First-principles data

1. the reaction SiH2CH3* → SiHCH3* + H* on Ru(0001): optB88-vdW//rev-vdW-DF2 (remark: the same calculation in rev-vdW-DF2 missed its lab check; a bond is so stretched that an adsorbate may be little more than its pieces) activation barrier from the adsorbed reactant 0.15 eV
2. elementary step CH3CH2OH* + * → CH3CH2O* + H* on Ir(111): r²SCAN+rVV10//rev-vdW-DF2 (remark: the same calculation in rev-vdW-DF2 missed its lab check) activation barrier from the adsorbed reactant 0.77 eV, energy of the transition state relative to the gas-phase reactant -0.23 eV
3. CH2NH2(a) → CH2(a) + NH2(a) on the molybdenum (110) surface: optB88-vdW//rev-vdW-DF2 (remark: the same calculation in rev-vdW-DF2 missed its lab check) activation barrier from the adsorbed reactant 0.80 eV
4. the reaction SiBr* → Br* + Si* on Si-terminated TaSi2(10-12): RPBE//rev-vdW-DF2 (remark: the saddle has no imaginary mode on a rigid slab; an earlier saddle may be higher) activation barrier from the adsorbed reactant 0.76 eV
5. CHCCCHC(ads) → CHCC(ads) + CHC(ads) on C49-TiSi2(021) (Si termination, a < c < b): rev-vdW-DF2 (remark: this method missed its lab check; the surface itself rearranges) activation barrier from the adsorbed reactant 1.11 eV
6. the reaction BHOC(CH3)(CHC(CH3)(O))* → acac* + BH* on Rh(111), acac: acetylacetonate: optB88-vdW//rev-vdW-DF2 (remark: the same calculation in rev-vdW-DF2 missed its lab check) activation barrier from the adsorbed reactant 1.23 eV
7. reaction H2* → 2 H* on Ru/Si-terminated CsCl-type RuSi(110): r²SCAN+rVV10//rev-vdW-DF2 (remark: the same calculation in rev-vdW-DF2 missed its lab check) activation barrier from the adsorbed reactant 0.09 eV, energy of the transition state relative to the gas-phase reactant -0.39 eV
8. reaction Al(N(CH3)2)I2* → Al(N(CH3)2)I* + I* on Al-terminated θ-CuAl2(001): rev-vdW-DF2 (remark: this method missed its lab check) activation barrier from the adsorbed reactant 0.10 eV, energy of the transition state relative to the gas-phase reactant -2.31 eV
9. the reaction CHOH* → COH* + H* on Co/Si-terminated CoSi(100): optB88-vdW//rev-vdW-DF2 (remark: the same calculation in rev-vdW-DF2 missed its lab check) activation barrier from the adsorbed reactant 0.77 eV
10. scission of CH3NC* into CH2NC* and H* on Si-terminated MnP-type RhSi(011) (cell axes ordered b < a < c): rev-vdW-DF2 (remark: this method missed its lab check) activation barrier from the adsorbed reactant 1.26 eV
11. SiBr2Cl2* → SiBr2Cl* + Cl* on the Si-terminated (10-11) surface of hexagonal MoSi2: RPBE//rev-vdW-DF2 (remark: the reactant is unbound in this method, so this means little) activation barrier from the adsorbed reactant 1.04 eV
12. CHCHC* + CH* formation from CHCHCHC* on the (210) plane of HfSi with a terminating Si layer (unit cell edges b < c < a): RPBE//rev-vdW-DF2 activation barrier from the adsorbed reactant 1.44 eV
13. NH2N* dissociation to NHN* + H* on the TiN(100) surface exposing both N and Ti: rev-vdW-DF2 (remark: this method missed its lab check) activation barrier from the adsorbed reactant 0.95 eV
14. CHOH* → CH* + OH* on Si-terminated NbSi2(10-12): rev-vdW-DF2 (remark: this method missed its lab check; the surface itself rearranges) activation barrier from the adsorbed reactant 0.57 eV
15. the reaction CH3C(CH2)NC(CH3)NCCH2* → CH2C(CH2)NC(CH3)NCCH2* + H* on Ni-terminated δ-Ni2Si(100) (axes b < a < c): RPBE//rev-vdW-DF2 activation barrier from the adsorbed reactant 0.87 eV, energy of the transition state relative to the gas-phase reactant -0.56 eV
16. the reaction SiF2I2* → SiF2I* + I* on Si-terminated IrSi(011) (axes b < a < c): optB88-vdW//rev-vdW-DF2 (remark: the same calculation in rev-vdW-DF2 missed its lab check) activation barrier from the adsorbed reactant 0.19 eV, energy of the transition state relative to the gas-phase reactant -0.54 eV
17. reaction Ti(CH3C(CH2)CH3)CpCl2* → TiCpCl2* + CH3C(CH2)CH3* on Al-terminated Al3Ti(110): r²SCAN+rVV10//rev-vdW-DF2 (remark: the same calculation in rev-vdW-DF2 missed its lab check; the barrier may be far too high, as the path may not begin at the reactant's lowest pose) activation barrier from the adsorbed reactant 0.22 eV
18. elementary step CH3C(CH2)NC(CH3)NC(CH2)CH2* + * → CH3C(CH)NC(CH3)NC(CH2)CH2* + H* on Cu(111): r²SCAN+rVV10//rev-vdW-DF2 (remark: the same calculation in rev-vdW-DF2 missed its lab check) activation barrier from the adsorbed reactant 1.09 eV
19. the reaction SiH3SiH2* → SiH3* + SiH2* on Ni/Si-terminated NiSi(111): r²SCAN+rVV10//rev-vdW-DF2 (remark: the same calculation in rev-vdW-DF2 missed its lab check; the saddle has no imaginary mode on a rigid slab; an earlier saddle may be higher) activation barrier from the adsorbed reactant 0.06 eV